Formula, Space group, System, Functional, Work function φ [eV]
YIr4Ga6 intermetallic, -, "thin film exposing the (001) face, ca. 9 Å thick, in the ordered crystal's own setting, outermost Ga sites occupied by Ge", mBEEF, 5.17
AuCu8 intermetallic, -, "thin film exposing the (101) face, slab thickness ca. 10 Å, Miller indices {311} in the underlying cubic lattice, Mn substitution at the outermost Cu positions", r²SCAN, 3.68
RhGa4, P-421c, "(001) surface, 13.0 Å film", optB86b-vdW, 4.59
CaMgAu2 intermetallic, "R-3m, No. 166", "(11-20) surface, film thickness 7.0 Å", r2SCAN+SOC, 3.15
La5NS4, "R-3m, No. 166", "(11-20) surface, film thickness 6.0 Å", r²SCAN, 2.16
TiPtAu intermetallic, "I4mm, No. 107", "(110) surface, film thickness 4.7 Å", r2SCAN+SOC, 4.64
Ba2PtGa intermetallic, "R3m, No. 160", "(11-20) surface, film thickness 4.5 Å", MVS, 2.26
Y3AlN (yttrium aluminum nitride), "Cmcm, No. 63", "(110) surface, film thickness 10.2 Å", r2SCAN+SOC, 2.76
MgTi2Nb intermetallic, "P4/mmm, No. 123", "(110) surface, film thickness 7.0 Å", optB88-vdW, 4.35
MoVS4, Cm, "sheet, 1 layer", HSE12, 6.15
Hf3Zr2Se10 (hafnium zirconium selenide), -, "vanadium on the Zr site in a sheet, 1 of 4 replaced", WC, 5.59
TiCu2Al, Fm-3m, "(110) surface, 6.3 Å film", PBEsol, 4.58
MgAg8Sn2 intermetallic, "C2/m, No. 12", "(110) surface, film thickness 3.9 Å", HSE12s, 4.41
Hf3Au5 intermetallic, "P4/mmm, No. 123", "(110) surface, film thickness 4.9 Å", r²SCAN, 4.32
La3Ta2N6 (lanthanum tantalum nitride), "I4/mmm, No. 139", "(101) surface, film thickness 11.9 Å", PBEsol, 2.69
Ir2CoAl4, R-3m, "(0001) surface, 6.6 Å film", BEEF-vdW, 4.56